First-principles data

compound; space group; functional; result
Zn4Sn2SiGeN8; Pm; DFT (r2SCAN); "mean distance from Ge to its 4 nearest neighbours 1.864 Å; mean distance from Si to its 4 nearest neighbours 1.761 Å"
PbGe3Si4C4Sn4; C2; DFT (r2SCAN); "mean distance from Ge to its 4 nearest neighbours 2.526 Å; mean distance from Pb to its 4 nearest neighbours 2.660 Å"
monoclinic Al2La2SiGeO10; C2; hybrid DFT (HSE06); "mean distance from Ge to its 4 nearest neighbours 1.745 Å; mean distance from Si to its 4 nearest neighbours 1.641 Å"
Y4Si3GeO14; P21; hybrid DFT (HSE06); "mean distance from Ge to its 4 nearest neighbours 1.748 Å; mean distance from Si to its 4 nearest neighbours 1.638 Å"
orthorhombic Sn3SiGe; Imm2; DFT (r2SCAN); mean distance from Ge to its 4 nearest neighbours 2.602 Å
orthorhombic Pb2Si3Ge5; Imm2; DFT (r2SCAN); mean distance from Ge to its 4 nearest neighbours 2.538 Å
monoclinic Cu2GeS3; Cc; hybrid DFT (HSE06); mean distance from Ge to its 4 nearest neighbours 2.252 Å
Zn12Si5GeO24; P1; DFT (r2SCAN); mean distance from Ge to its 4 nearest neighbours 1.750 Å
monoclinic Pb3SnGeSi; Cm; DFT (r2SCAN); "mean distance from Ge to its 4 nearest neighbours 2.669 Å; mean distance from Pb to its 4 nearest neighbours 2.873 Å"
monoclinic MgNa4Ge2Se6; C2; hybrid DFT (HSE06); mean distance from Ge to its 4 nearest neighbours 2.369 Å
orthorhombic Cd2Ag4SiGeS4Se4; Amm2; hybrid DFT (HSE06); mean distance from Ge to its 4 nearest neighbours 2.299 Å
SnGeSi4N8; Pm; DFT (PBEsol); "mean distance from Ge to its 4 nearest neighbours 1.863 Å; mean distance from Sn to its 4 nearest neighbours 1.979 Å"